DFT results

## CaZn2As2 in P-3m1
r²SCAN results
heat of formation: -0.8 eV per atom

## rutile molybdenum dioxide
r2SCAN+U+rVV10 results
heat of formation: -2.1 eV per atom
expt.: formation enthalpy -130 kcal/mol (tetragonal, TiO2 type, 298 K)

## Sr5PbNb36O96 in C2
r²SCAN results
heat of formation: -2.9 eV per atom

## Zr3CdC2 in P63/mmc
r²SCAN results
heat of formation: -0.8 eV per atom

## GdBiS3 in Pnma
r²SCAN results
heat of formation: -1.4 eV per atom

## cobalt monoboride (CoB) in Cmcm, no spin
r2SCAN+rVV10 results
heat of formation: -0.3 eV per atom

## Sr2Pd4Zn5 in Fmmm
r²SCAN results
heat of formation: -0.6 eV per atom

## NiCu4Al5 in C2/m
r²SCAN results
heat of formation: -0.3 eV per atom

## ZnP in Pbca
r²SCAN results
heat of formation: -0.3 eV per atom

## BaCdBi2 in I4/mmm
r2SCAN+rVV10 results
heat of formation: -0.7 eV per atom

## tetrarooseveltite (bismuth arsenate)
HSE results
heat of formation: -1.3 eV per atom
expt.: BiAsO4 (phase not stated): formation enthalpy -795.21 kJ/mol (298.15 K)

## OsGe32Si31 in P-43m
r²SCAN results
heat of formation: 0.0 eV per atom

## SnGe7 in P-43m
BEEF-vdW results
heat of formation: 0.0 eV per atom

## Zr5As2Te4 in R-3m
r2SCAN+D4 results
heat of formation: -1.2 eV per atom

## SrCrF4 in I4/mcm
r²SCAN results
heat of formation: -3.5 eV per atom

## distorted infinite-layer CaFeO2
r2SCAN+U+rVV10 results
heat of formation: -2.4 eV per atom

## Ir2MnSi in I4/mmm
r²SCAN results
heat of formation: -0.5 eV per atom

## Bi2Ge3Te6 in R3m
r2SCAN+rVV10 results
heat of formation: -0.1 eV per atom
expt.: Bi2Ge3Te6 (R-3m): formation enthalpy -234 kJ/mol

## Nb7Si8PO32 in Fmm2
r²SCAN results
heat of formation: -2.7 eV per atom

## Pb4TiO10 in P-1
r²SCAN results
heat of formation: -1.4 eV per atom

## Y6CrGe2S14 in P1
r2SCAN+rVV10 results
heat of formation: -1.8 eV per atom

## α-hafnium oxide phosphate
r²SCAN results
heat of formation: -3.1 eV per atom

## Ba2CuO2Cl in R-3m
r2SCAN+rVV10 results
heat of formation: -2.4 eV per atom

## Ca2MnF6 in I4/mmm
r2SCAN+U+rVV10 results
heat of formation: -3.8 eV per atom